Compound, Case, Theory, Remark, Energy to move a solute from a substitutional site in bulk TiSi2 to the TiSi2 fracture surface (negative if bound) [eV]
substitutional Mn_Ti at the coincidence-site interface of C54-structure TiSi2(001) with a graphene bilayer, "area per solute 0.59 nm², surface cells matched 1:4, θ = 0.1°, ε_graphene = -2.8% and -3.4%, a < b < c convention", r2SCAN+rVV10, "not checked against measurements; an idealized interface, with no sites tried inside the graphene; the fracture surfaces are metastable", -1.03